r2SCAN gives Sc₂Zr₂MoTc₇ intermetallic in Pmmm a volume of 16.3 Å³/atom. r2SCAN predicts that CaPd₂As₂ (calcium palladium arsenide) in I4/mmm has a volume of 18.9 Å³/atom.